Simulation summary

* luzonite Ga3AlAs4, Al-site P (P(Al)), ordered phase of the alloy: r²SCAN phosphorus Bader net charge at a total defect charge of +2 -0.11 e, phosphorus Bader net charge at a total defect charge of +1 -0.02 e, phosphorus Bader net charge at a total defect charge of 0 -0.16 e, phosphorus Bader net charge at a total defect charge of -1 -0.18 e